bare (1̄11) surface of monoclinic HfO₂, ligand transfer O* + TaF5 → O-TaF4* + F*, which hands F to a top Hf atom (originally bonded to 6 O), 1.31 nm² cell | r2SCAN+rVV10 | d_F-Hf (new bond, product) 1.92 angstrom | d_Ta-O (new bond, product) 2.15 angstrom